Calculated properties

CsKNaP in P-3m1, no. 164 | PET-OMat-S (machine-learned potential) (remark: doubtful: it relaxed to a cell whose proportions differ from the given one's by over 8%) | Hill-averaged shear modulus GH: 5.48 GPa | E_Hill: 12.94 GPa | single-crystal elastic constant C11: 26.81 GPa | single-crystal elastic constant C12: 6.79 GPa | single-crystal elastic constant C13: 3.10 GPa | single-crystal elastic constant C33: 4.26 GPa
Bi2O6SrTi in R3, no. 146 | GGA-PBEsol | Hill-averaged shear modulus GH: 23.05 GPa | E_Hill: 63.56 GPa | single-crystal elastic constant C11: 162.7 GPa | single-crystal elastic constant C12: 131.9 GPa
Bi3OSe3 in P6_3/m, no. 176 | GGA-PBEsol | Hill-averaged shear modulus GH: 9.97 GPa | E_Hill: 27.93 GPa | single-crystal elastic constant C11: 72.38 GPa | single-crystal elastic constant C12: 33.33 GPa | single-crystal elastic constant C13: 21.49 GPa | single-crystal elastic constant C33: 131.1 GPa
RhPt2Zn in I4/mmm | PET-OMat-S (machine-learned potential) | Hill-averaged shear modulus GH: 62.40 GPa | E_Hill: 169.5 GPa | single-crystal elastic constant C11: 254.1 GPa | single-crystal elastic constant C12: 179.4 GPa | single-crystal elastic constant C13: 169.5 GPa | single-crystal elastic constant C33: 252.8 GPa
Ba2SnTe3 in C2/c, no. 15 | GGA-PBEsol | Hill-averaged shear modulus GH: 16.36 GPa | E_Hill: 41.88 GPa | Voigt-Reuss-Hill Poisson ratio ν_VRH: 0.280 | longitudinal sound velocity vl (polycrystalline): 3.114 km s⁻¹ | transverse sound velocity vt of the polycrystalline aggregate: 1.721 km s⁻¹
AlMo8NiW2 in P-1, no. 2 | SevenNet-l3i5 (machine-learned potential) | Hill-averaged shear modulus GH: 51.80 GPa | E_Hill: 144.6 GPa | maximum zone-centre vibrational frequency of the computational cell: 281.7 cm-1 | energy of mixing ΔE_mix (reference states: WMo4Al and WMo4Ni, both in space group C2/m): 6.485 meV atom⁻¹ | Voigt-Reuss-Hill Poisson ratio ν_VRH: 0.396 | longitudinal sound velocity vl (polycrystalline): 5.266 km s⁻¹
B5P2AsSb2 in P1 | PET-MAD-S 1.6 (machine-learned potential) | Hill-averaged shear modulus GH: 116.5 GPa | E_Hill: 271.9 GPa | Voigt-Reuss-Hill Poisson ratio ν_VRH: 0.167 | estimated Vickers hardness (empirical correlation): 17.59 GPa | longitudinal sound velocity vl (polycrystalline): 7.608 km s⁻¹ | transverse sound velocity vt of the polycrystalline aggregate: 4.811 km s⁻¹
C10Hf3Ta4TiV2 in Pm, no. 6 | MACE-MPA-0 (machine-learned potential) | Hill-averaged shear modulus GH: 204.0 GPa | E_Hill: 501.2 GPa | maximum zone-centre vibrational frequency of the computational cell: 709.2 cm-1 | energy of mixing ΔE_mix (reference states: Ti2VTa2C5 and Hf2VTa2C5, both in space group R3m): 7.454 meV atom⁻¹ | Voigt-Reuss-Hill Poisson ratio ν_VRH: 0.229 | longitudinal sound velocity vl (polycrystalline): 7.103 km s⁻¹